Neutral Zr on the Ti site in ZrTiSi [P4/nmm, tetragonal] (24-atom supercell, elemental reference states) was studied in r²SCAN, where its ΔE_f equals 0.49 eV.
NaPrS2 [Fddd, orthorhombic] was studied in GGA-PBEsol, where its highest spin magnetic moment among all atomic sites equals 1.913 μ_B.
The (110) surface of TiIrCoSi [F-43m] (8.3 Å film) was studied in GGA-PBEsol (remark: not the ground state), where its average DOS within approximately ±0.2 eV of the Fermi level equals 0.594 states/eV per atom, its spin polarization near the Fermi level equals 0.62 % and its highest spin magnetic moment among all atomic sites equals 0.698 μ_B.
Within SOGGA, a neutral Ga interstitial in CaTi2Ga4 [I4/mmm] (28-atom cell, from the pure elements) (remark: doubtful: it includes the strain energy of another functional's geometry) is found to have a ΔE_f of 2.11 eV.
Within r²SCAN, Hf incorporated on the Sc sublattice (11-fold site) in Sc4Ir2Au [R-3m, rhombohedral] (1 of 16 replaced) is found to have an a of 4.590 Å, a c-axis length of 22.18 Å, a mean distance between the dopant and its 11 nearest neighbours of 3.005 Å and a relative change in volume per atom of 0.192 %.
Within r²SCAN, the (11-20) surface of LaY4Al2 [R-3m] (8.0 Å film) is found to have a surface formation energy of 1.07 J/m2.
A (001) slab of NaCuF3 [Pnma, orthorhombic] (8.1-Å-thick slab) was studied in PBEsol+U (remark: doubtful: the run may have ended in a false, metastable or unconverged electronic or spin state), where its net magnetization equals 0.00 Bohr magnetons per atom.
Within HSE, a (001) slab of SrPdIn [Pnma, orthorhombic] (4.2-Å-thick slab) is found to have a work function Φ of 2.56 eV.
Ge substituting for Si in Y2Cr2CSi2 [C2/m] (1 in 8) was studied in r²SCAN, where its a equals 10.55 Å, its unit-cell parameter b equals 3.727 Å, its c-axis length equals 6.981 Å, its mean distance between the dopant and its 4 nearest neighbours equals 2.496 Å and its relative change in volume per atom equals 0.425 %.
Within r²SCAN, a (11-20) slab of Zr6AlO [R-3, rhombohedral] (8.4-Å-thick slab) is found to have a surface formation energy of 2.03 J/m2.
Within r²SCAN, Hf incorporated on the Sn sublattice in La2Sn2O7 pyrochlore (1 of 8 replaced) (remark: doubtful) is found to have a substitution energy of -5.65 eV.
Within LDA, Cu substituting for Mg (6-fold site) in Mg2Mo3O8 [P63mc] (1 in 4) (remark: doubtful: it includes the strain energy of another functional's geometry) is found to have a substitution energy of 4.96 eV.
Within GGA-PBEsol, CsClF [I4/mmm, tetragonal] (remark: without LO-TO splitting) is found to have a top zone-centre optical mode of 410 cm⁻¹.
Sc4Zn [I4/mmm, tetragonal] was studied in HSE, where its average DOS within approximately ±0.2 eV of the Fermi level equals 0.842 states/eV per atom.
KRhSe2 [R3m, rhombohedral] was studied in HSE, where its theoretical minimum direct band gap equals 1.966 eV.
Neutral Pt on the S site (site 2 of 4) in NbSnPt2S8 [C2/m, monoclinic] (24-atom supercell, elemental reference states) was studied in r²SCAN (remark: doubtful: it includes the strain energy of another functional's geometry), where its ΔE_f equals 1.28 eV.
Within GGA-PBEsol, a (10-10) slab of Mn5Si [P-62m, hexagonal] (14.7-Å-thick slab) (remark: doubtful) is found to have a surface formation energy of 3.06 J/m2.
Within GGA-PBEsol, KTi3O6 [P21/m] is found to have a net magnetization of 0.09 Bohr magnetons per atom.
Within HISS, Ag3ScAl2O6 [C2/m] is found to have an optical absorption threshold at 10 per micron of 4.832 eV, a power reflection coefficient at 589 nm of 13.57 %, an index of refraction at 589 nm of 2.167, an extinction coefficient k at 589 nm of 0.000, an index of refraction at 193 nm of 2.324 and an extinction coefficient k at 193 nm of 1.660.
stannite Cu2HgGeTe4 [I-42m] was studied in WC, where its E_f equals -0.01 eV/atom.
Within r²SCAN, a (110) slab of Rh2CoAl3 [P4/mmm, tetragonal] (8.3-Å-thick slab) (remark: doubtful) is found to have a surface formation energy of 2.13 J/m2.
A (001) slab of YNi4As2 [P4_2/mnm, tetragonal] (7.5-Å-thick slab) was studied in GGA-PBEsol, where its average DOS within approximately ±0.2 eV of the Fermi level equals 0.935 states/eV per atom.
A film, in (101) orientation, of WGe2 (thickness of about 12 Å, with substitution of the outermost Ge by As) was studied in r²SCAN, where its work function Φ equals 4.82 eV.
Within GGA-PBEsol, Hf incorporated on the Zr sublattice (9-fold site) in Zr2Ni2Si3 [P2_1/m, monoclinic] (1 of 8 replaced) is found to have an average DOS within approximately ±0.4 eV of the Fermi level of 0.459 states/eV per atom.
Within PET-OMAD-S (machine-learned potential), TaW5Pt2 [P-4m2, tetragonal] is found to have a transverse wave speed c_T in a polycrystalline solid of 2.183 km s⁻¹ and a θ_D from elastic constants of 291.8 K.
The (110) surface of AgCu2Zn3 [P4/mmm] (6.0 Å film) was studied in HSE (remark: doubtful: it includes the strain energy of another functional's geometry), where its surface formation energy equals 1.12 J/m2.
A neutral C vacancy (next to 4 Hf and 2 Ti) in ordered Hf0.2Ti0.8C [I4/mmm, tetragonal] (supercell size: 50 atoms) was studied in GGA-PBEsol, where its average DOS within approximately ±0.4 eV of the Fermi level equals 0.174 states/eV per atom.
Cd incorporated on the In sublattice in InGaS3 [P6_1, hexagonal] (1 of 6 replaced) was studied in r²SCAN, where its total spin magnetic moment of the cell equals 1 μ_B and its highest spin magnetic moment among all atomic sites equals 0.235 μ_B.
A (11-20) slab of Ge3SeTe2 [P3m1, trigonal] (4.1-Å-thick slab) was studied in r²SCAN, where its nearest-neighbor distance averaged over all atoms equals 2.660 Å, its separation of the film's two opposite outermost atomic planes equals 2.061 Å and its shortest interatomic distance equals 2.532 Å.
Au incorporated on the Ni sublattice (5-fold site) in YNi3Si3 [I4/mmm, tetragonal] (1 of 12 replaced) was studied in rMS-RPBEl, where its average DOS within approximately ±0.4 eV of the Fermi level equals 0.358 states/eV per atom.
Within N12, a (010) slab of La3Al2Sn2 [Immm, orthorhombic] (11.4-Å-thick slab) (remark: doubtful: it includes the strain energy of another functional's geometry) is found to have a surface formation energy of 1.20 J/m2.
A (100) slab of SrCaHgP2 [Cmc2_1, orthorhombic] (8.5-Å-thick slab) was studied in GGA-PBEsol, where its electron affinity equals 3.22 eV.